First-principles data

| crystal | symmetry | case | functional | remark | result |
|---|---|---|---|---|---|
| NiSi | Pnma | dissolved Zn, rich limits set by the pure elements or spontaneous vacancies, ignoring other compounds | r2SCAN meta-GGA | this method missed its lab check | equilibrium activation energy of diffusion by Si vacancies, from its most stable site (Ni-rich) 2.17 eV; equilibrium activation energy of diffusion by Si vacancies, from its most stable site (Si-rich) 3.12 eV |
| WSi2 | I4/mmm | dissolved Na, rich limits set by the pure elements or spontaneous vacancies, ignoring other compounds | PBEsol on r2SCAN geometries | the same calculation in r2SCAN missed its lab check; may not be converged with the cell's size; this route is in doubt | equilibrium activation energy of diffusion by Si vacancies, from its most stable site (W-rich) 2.60 eV; equilibrium activation energy of diffusion by Si vacancies, from its most stable site (Si-rich) 3.99 eV |
| TaSi2 | P6222 | dissolved Cu, rich limits set by the pure elements or spontaneous vacancies, ignoring other compounds | optB86b-vdW on r2SCAN geometries | the same calculation in r2SCAN missed its lab check | equilibrium activation energy of diffusion by Si vacancies, from its most stable site (Ta-rich) 2.39 eV; equilibrium activation energy of diffusion by Si vacancies, from its most stable site (Si-rich) 3.07 eV |